Calculated properties

## Pb3ZrSn2O9 (lead zirconium tin oxide) (Amm2)
SCAN results
mean electron effective mass: 0.47 m_e

## SiC (P63/mmc)
r²SCAN+D3(BJ) results
mean electron effective mass: 0.39 m_e
measured: SiC (α, wurtzite, P63mc): electron mass 0.6 m_e

## InGaN2 (P3m1), +3.6% shear strain between [0001] and [1-100]
DFT (LDA) results
mean electron effective mass: 0.07 m_e

## 4H-zinc sulphide, +0.8% biaxial strain in the (10-10) plane
DFT (LDA) results
mean electron effective mass: 0.17 m_e
measured: unstrained ZnS (hexagonal (C6v)): electron mass 0.28 m_e (single crystal)

## rhombohedral potassium niobium oxide, +1.6% biaxial strain in the (0001) plane
WC results
mean electron effective mass: 1.32 m_e

## Sr2HfSnO6 (strontium hafnium tin oxide) (Fm-3m), at 4 GPa
DFT (r2SCAN) results
mean electron effective mass: 0.37 m_e

## magnesium metatitanate (C2/c)
DFT-PBE results
remark: doubtful
mean electron effective mass: 4.63 m_e

## marcasite-type iron diphosphide (Pnnm)
DFT (r2SCAN) results
remark: doubtful
mean electron effective mass: 1.08 m_e

## GeSi2O6 (C2), +1.5% uniaxial strain along [001]
DFT-PBE results
mean electron effective mass: 0.54 m_e

## NbVO5 (Cm), -3.6% biaxial strain in the (001) plane, other dimensions held
RPBE results
mean electron effective mass: 1.58 m_e

## wurtzite magnesia
GLLB-SC results
mean electron effective mass: 0.43 m_e

## Sc6InAlN8 (Pmmm), +1.5% uniaxial strain along [100]
DFT-PBE results
mean electron effective mass: 0.28 m_e

## CrMo3O12 (chromium molybdenum oxide) (Pm), -0.5% uniaxial strain along [010]
rVV10 results
remark: doubtful: the k-points may have missed a band edge, or a crossing of bands
mean electron effective mass: 1.49 m_e

## cesium trichlorocuprate(II) (C2221)
DFT-PBEsol results
mean electron effective mass: 3.62 m_e

## Sr3ZrSn2O9 (Cmmm), -2% biaxial strain in the (010) plane
DFT-PBEsol results
mean electron effective mass: 0.32 m_e

## SnHfO3 (tin hafnium oxide) (R-3)
DFT (LDA) results
mean electron effective mass: 0.97 m_e